| Formula | Case | Functional | Remark | Result |
|---|---|---|---|---|
| GeS₂ glass | reaction Ge-S + HCl → Ge-Cl + H-S of one molecule with one Ge-S bond, molecule alongside, prior to cleavage of one 2.35 Å bond chosen for its low-lying saddle point, between the attacked Ge (bonded to 2 S) and the leaving S (bonded to 2 Ge, angle at S 83°) | r2SCAN+rVV10 | a learned potential made the glass | net atomic charge on the attacked Ge (Bader) 0.91 e; net atomic charge of the leaving S from Bader analysis -0.78 e; partial charge (Bader) on the molecule's Cl -0.34 e; net Bader charge on the transferring H 0.34 e |
| bare β-Si₃N₄ (0001) surface | surface N atom (bonded to H and 2 Si; 0.3 Å below the adsorbate-free surface's top heavy atom) beside reacted Ta(NMe2)5 (split into C8H23N4Ta (on N and Si), H (on N) and C2H6N (on Si)), surface coverage 0.67 nm⁻² | r2SCAN ΔSCF on r2SCAN+rVV10 geometries | its lab check passed, but had no case like this; the surface is metastable, as it has a lower form; other products may be lower | N 1s binding energy (referenced to the vacuum level of the adsorbate-free surface, calibrated to one measured line) 403.43 eV; binding energy offset of the nitrogen 1s photoemission peak from the substrate's own peak 0.79 eV; ΔBE_initial(N 1s) vs. substrate peak 0.39 eV; N 1s final-state shift vs. the substrate line 0.40 eV |